precursor complex in the gas-phase formation of Si(OSiH3)3(OSiCl2(CH2CH2CH3)) and HCl from SiCl3(CH2CH2CH3) and Si(OH)(OSiH3)3, singlet; second reactant: a molecular model of a lone silanol; surface modeled: silica by r2SCAN-D4//ωB97X-D3(BJ) (remark: not checked against measurements) -> enthalpy relative to the separated reactants at 298 K -21.9 kJ/mol
alpha-quartz silica [P3221], H–Hf complex (H_{i}–Hf_{Si}), total magnetization (μB): 1 for q = 0, 0 for q = -1, metastable minimum for q = 0 by HISS (remark: one charge is never the lowest (negative U)) -> ΔQ in the one-dimensional configuration coordinate diagram (0/-1) 4.91 amu^½ Å, peak atomic displacement for the 0/-1 charge-state pair 1.07 Å
gaseous GeCl3(StBu), name: (tert-butanethiolato)trichlorogermane by ωB97X-D3(BJ) -> Ge–Cl interatomic distance (central atom to ligand) 2.122 Å, r(Ge-S) 2.165 Å, Cl-Ge-Cl bond angle (min.) 106 degrees, maximum Cl-Ge-Cl angle 108 degrees, smallest angle subtended at germanium by its chlorine and sulfur neighbours 105 degrees, widest angle at germanium between Ge–Cl and Ge–S bonds 115 degrees
a-Si3N4 with an areal density of 4.3 per nm² for NH2 and 4.3 per nm² for NH, reaction N-H* + HfCl4 → N-HfCl3* + HCl at a full inhibitor layer of butyltrihydroxysilane (bound by Si(nBu)(OH)3 + NH2* → SiC4H11O3* + NH3; 3.4 per nm²), 1.16 nm² of surface per supercell by r2SCAN+rVV10 (remark: not checked against measurements; its edge-sharing tetrahedra may be unusually reactive; one patch of a glass that a learned potential made; the separated products may be too high; the slab has a lower form) -> net reaction energy with reactants and products at infinite separation 0.92 eV
hexagonal gallium nitride [P63mc], H_N at a c-type screw threading dislocation, pure screw, b = [0001] along its own line, minimum-energy core found, single defect in a cell 10.4 Å long along the line by r²SCAN (remark: not checked against measurements) -> +1/0 charge-state transition energy at the dislocation core, referenced to the bulk valence band edge 1.15 eV, charge transition level ε(+2/0) in the bulk, relative to the VBM 1.68 eV
Cu [Fm-3m], intrinsic stacking fault on (111), in a short supercell by r²SCAN (remark: rough) -> excess volume per unit fault area, ΔV/A 0.02 Å
clean ruthenium (0001) surface, reaction [C4H9N]H* + HfCl4 → [C4H9N]HfCl3* + HCl at a full inhibitor layer of butylamine (bound by BuNH2 → C4H10N* + ½ H2; 2.5 per nm²), 10 Pa gas pressure, 1.57 nm² cell by transition-state theory on r2SCAN+rVV10 (remark: not checked against measurements; from a constrained structure, not a true saddle; the products lie above the transition state; the separated products may be too high; with estimated vibrations) -> log10 of the site-normalized net reaction rate in s⁻¹ at 150 °C, with competing channels neglected -13.5, log10 of the site-normalized net reaction rate in s⁻¹ at 250 °C, with competing channels neglected -10.6, log10 of the site-normalized net reaction rate in s⁻¹ at 350 °C, with competing channels neglected -8.6
cycloocta-1,5-diene adlayer on Pt(111), 1.69 nm² cell, cod: 1,5-cyclooctadiene by rev-vdW-DF2 (remark: not checked against measurements; at best metastable in rev-vdW-DF2; a forced packing, past saturation) -> average E_ads at 4.7 adsorbates/nm², negative for exothermic adsorption 0.36 eV
aluminum arsenide, O hopping between interstitial positions, path: the lowest for long-range travel, charge 0 by GGA-PBEsol (remark: a rival form or path lies close; not checked against measurements) -> migration volume ΔVm = ∂Em/∂P -9.1 Å^3, biaxial strain sensitivity of the activation energy for migration, (001) plane, tension positive, signed minimum over orientations 35 meV/%, maximum ∂Em/∂ε_biax over orientations, (001) plane, tensile strain positive 48 meV/%, min. dE_m/dε over orientations (uniaxial stress ∥ [110], tensile ε > 0) 0 meV/%, maximum strain derivative of the migration barrier over orientations, uniaxial stress along [110] (tensile strain positive) 34 meV/%
SiO2-on-Si3N4 structure, Si atom (bonded to 1 H at 1.47 Å and 3 N at 1.71 to 1.76 Å; 2.0 Å into the amorphous Si3N4 from the interface) in a stack by PBEsol ΔSCF on HSE06 geometries (remark: atoms' shifts narrowly missed their lab check; one small model of the interface; the frozen core made Si's shifts 12% too large in test molecules) -> Si 2p BE shift (reference: mean peak position inside the amorphous Si3N4 film) -0.13 eV, initial-state contribution to the Si 2p core-level shift relative to the mean line inside the amorphous Si3N4 -0.42 eV, final-state part of the Si 2p CLS (vs. a-Si3N4 interior mean) 0.29 eV
3R-molybdenum disulfide [R3m], substitutional Ge on the Mo site (Ge_{Mo}) by DD-RSH-CAM -> (0/-1) defect level above the top of the valence band 0.23 eV, (0/-1) defect level below the bottom of the conduction band 1.15 eV, (-1/-2) defect level above the top of the valence band 0.65 eV, (-1/-2) defect level below the bottom of the conduction band 0.73 eV
monoclinic Al7 B1 N8 [Cm], substitutional Mg on the Al site (Mg_{Al}), ordered compound, not a random alloy, Wyckoff site 4b, 4 × N at d_avg = 1.90 Å by DD-RSH-CAM (remark: a lower state may be missing; this method missed its lab check) -> lowest stable net charge -1 e
amorphous Al3O3N, one Ar atom, at one cell's bottleneck, in a ring of 6 Al, 1 N and 5 O atoms, centred 1.33 Å from the nearest atom of the undisturbed glass, closest contact Ar to O 2.58 Å by transition-state theory on r2SCAN+rVV10 (remark: not checked against measurements; a learned potential made the glass; bonds of the glass change; a lower path may be missing; uncertain by an order of magnitude or more; a real film may be far more permeable) -> log10 permeability coefficient (mol m⁻¹ s⁻¹ Pa⁻¹) for that cell at 25 °C, dilute gas -114.4, log10 permeability coefficient (mol m⁻¹ s⁻¹ Pa⁻¹) for that cell at 200 °C, dilute gas -77.2, log10 permeability coefficient (mol m⁻¹ s⁻¹ Pa⁻¹) for that cell at 400 °C, dilute gas -58.4
monoclinic hafnium oxide, substitutional Co on the Hf site (Co_{Hf}), charge +2, spin 3/2, about C1 symmetry, nucleus: O with 1 Co at 1.90 Å and 3 Hf at 2.17 to 2.29 Å, 1.9 Å from the atom with the most spin by HSE (remark: a lower, rearranged state exists; the ground state is unsure) -> p-projected spin magnetization within the atom's PAW sphere -0.063 electrons
reactant complex of the gas-phase oxidative addition CoCp(CO) + N2H4 → Co(NH2)2Cp(CO), S = 1 by PW6B95-D3(BJ)//ωB97X-D3(BJ) (remark: not checked against measurements) -> enthalpy relative to the separated reactants at 298 K -55.7 kJ/mol
polar o-phase (Pca21) ZrO2 (001) film with 8 layers of metal ions and vacuum on both sides, 1 O²⁻ relocated to the positive face from the negative face for every 53 Å², 1 by 2 surface cell, polar direction parallel to c by LDA on r2SCAN+rVV10 geometries (remark: not checked against measurements) -> surface formation energy (mean of both faces) 2.0 J/m2, energy measured from that of the bulk P21/c monoclinic structure 467.1 meV per cation, E(parent bulk) − E(monoclinic P21/c bulk) 40.1 meV per cation, vacuum level difference between the polar faces (positive minus negative) -0.17 eV